ωB97M-V/C-PCM//B3LYP-D4 gives the aqueous oxidation of the Si-Si bond of Si(SiH3)2(OH)-SiH3 (a cluster model of silicon) by H2O2 with F⁻ (3 further explicit waters, etchant at 1 mol/L, its parts already together, an alternative to the lowest path found, multistep oxidation) (remark: this method missed its lab check) a ΔG‡(25 °C, largest rise from reactants or any earlier minimum) of 73.4 kJ/mol.

r2SCAN+rVV10 gives one Kr atom in amorphous HfSiO4 network (at one cell's lowest site, centred 2.77 Å from the nearest atom of the undisturbed glass, closest contact Kr to O 2.85 Å, at rest) (remark: a learned potential made the glass) a Bader effective charge of krypton of 0.02 e, a largest single-atom displacement of the glass network of 0.17 Å and a host strain energy of 0.12 eV.